Computed values

At the DFT-r2SCAN level, a Si dangling bond (backed by three Si) near the interface of SiO2 on Si(001) under 1.5% biaxial compression (d = 0.9 Å into Si from interface 2, ε_F at E_V of Si, vs. H₂ molecules) (remark: one site in one model; not checked against measurements) shows a formation energy of the defect in charge state 0 relative to the same site passivated by hydrogen of 1.05 eV and a formation energy of the defect in charge state -1 relative to the same site passivated by hydrogen of 1.59 eV.
At the DFT-r2SCAN level, a Si dangling bond (backed by three N) near the interface of SiO2 on Si3N4 (2.0 Å into the amorphous Si3N4 from interface 1, Fermi level at the VBM of amorphous Si3N4, against H2 molecules) (remark: one site in one model; not checked against measurements) shows a formation energy of the defect in charge state +1 relative to the same site passivated by hydrogen of 1.36 eV, a formation energy of the defect in charge state 0 relative to the same site passivated by hydrogen of 1.78 eV and a formation energy of the defect in charge state -1 relative to the same site passivated by hydrogen of 3.99 eV.